Calculations on NbCoNi [Cmcm] with MACE-MPA-0 (machine-learned potential) yield a GH of 75.92 GPa, an isotropic Young's modulus in the Voigt–Reuss–Hill (VRH) scheme of 204.6 GPa, a Poisson's ratio from the Hill-averaged bulk and shear moduli of 0.348, a longitudinal wave speed cL in a polycrystal of 6.059 km/s, a polycrystalline shear wave velocity of 2.927 km/s and a Debye temperature (elastic) of 415.0 K. Calculations on Ba2AlNbO6 [Fm-3m] (+2% biaxial strain in the (111) plane) with r2SCAN meta-GGA (remark: doubtful: the result may have an error that comes from the set-up or the analysis) yield a conduction-band effective mass of 1.12 m_0. With r2SCAN meta-GGA, we obtain for Sr12Si3GeO4 [Pm] (+3% uniaxial strain along [001], other dimensions held) a hole effective mass mh* harmonically averaged over directions of 0.219 m_0, an energy relative to the unstrained structure of 5.524 meV atom⁻¹ and a uniaxial stress (tension positive) of 2.276 GPa. Calculations on Rb2SrCaAsP [Pm, monoclinic] (-1.5% [100] uniaxial strain) with HSE06 hybrid DFT yield a calculated band gap of 1.8 eV. With DFT (PBEsol), we obtain for Ni4CuAgIn6 [P2/m, monoclinic] (+1.6% [100] uniaxial strain) a DOS within ~0.4 eV of EF of 0.454 states/eV per atom, an energy relative to the unstrained structure of 1.908 meV atom⁻¹ and a uniaxial stress (tension positive) of 2.023 GPa. Calculations on Y3GaAl3P7 [R3m, rhombohedral] with DFT (PBEsol) yield a ΔEf of -0.6 eV/atom. With M06-2X, we obtain for hexagonal WSi2 (under uniaxial strain of +2% in the [0001] direction, other dimensions fixed) a photon energy at which the absorption coefficient reaches 10 μm⁻¹ of 3.482 eV, a reflectance at 589 nm of 37.81 %, a RI at 589 nm of 4.194, a k (589 nm) of 0.000, a RI at 193 nm of 4.222 and a k (193 nm) of 2.473. In the lab, unstrained WSi2 (C11b, I4/mmm) shows a refractive index of 1.073 (single crystal, at 193.7 nm, along c, reflectivity and ellipsometry). Calculations on SnTaVS6 [P-31c, trigonal] with DFT-LDA yield a net spin moment of 0.1 Bohr magnetons per atom.